With DFT-r2SCAN, we obtain for a neutral Mo-on-Ti antisite (Mo_Ti) in Mo4Ta3Ti (P4/mmm) (32 atoms per supercell) an electronic DOS in a window of about ±0.4 eV centered on the Fermi energy of 0.882 states/eV per atom.
With RS-DDH, we obtain for a Pb atom occupying a Sn lattice site (Pb_Sn) (site 2 of 5) in ZnSn7O8 (Amm2) (substituted fraction x = 1/14) a calculated maximum bandgap in the neighbourhood of the Fermi energy of 1.381 eV and a calculated electronic gap between occupied and empty levels of 1.381 eV.
Calculations on a (10-10)-cut slab of CuZr6As2 (thickness: approx. 13 Å, indexing: ordered cell, substitution: Nb for outermost Zr) with DFT-r2SCAN yield a magnetization M of 0.21 μB/atom.
With PBEsol+D3(BJ), we obtain for a (11-20)-oriented ZnBeTe2 surface (P3m1) (film thickness 8.2 Å) (remark: doubtful: it includes the strain energy of another functional's geometry) a surface energy per unit area of 0.58 J m-2.
With PET-OMAD-S (machine-learned potential), we obtain for a (100)-oriented PdSrSi3 surface (I4mm) (film thickness 10.7 Å) a surface energy per unit area of 0.90 J m-2.
With rev-vdW-DF2, we obtain for a Si atom occupying a Ga lattice site (Si_Ga) in GaZn4Au (P4/mmm) (substituted fraction x = 1/4) (remark: doubtful: it includes the strain energy of another functional's geometry) an energy of substitution of 0.58 eV.
With HISS, we obtain for a Pt atom occupying an Al lattice site (Pt_Al) (site 1 of 2) in D022 Al3V (substituted fraction x = 1/27) an electronic DOS in a window of about ±0.4 eV centered on the Fermi energy of 0.282 states/eV per atom.
Calculations on Rh9TaPu2 (P-3m1) with WC (remark: doubtful: a missing or small moment may come from starting with too little spin, or none) yield an electronic DOS in a window of about ±0.4 eV centered on the Fermi energy of 2.622 states/eV per atom.
With DFT-r2SCAN, we obtain for a neutral Ti-on-Ga antisite (Ti_Ga) in GaTi3C (Cmmm) (30 atoms per supercell) an electronic DOS in a window of about ±0.4 eV centered on the Fermi energy of 0.659 states/eV per atom.
Calculations on a (110)-oriented MnP-type ZrTe surface (Pnma) (film thickness 8.3 Å) with DFT-PBEsol yield an electron work function of 3.87 eV.
Calculations on a Cd atom occupying a Zn lattice site (Cd_Zn) in ZnMnIn2F6 (Fm-3m) (substituted fraction x = 1/4) with DFT-r2SCAN yield a unit-cell parameter a of 8.443 Å, a mean dopant-site bond length (CN = 6) of 2.222 Å and a change in cell volume per atom of 3.517 %.
With DFT-r2SCAN, we obtain for a Cd atom occupying an In lattice site (Cd_In) (site 2 of 3) in ordered In0.5Ga0.25Al0.25Sb (P-4m2) (substituted fraction x = 1/8) an energy of substitution of 0.63 eV.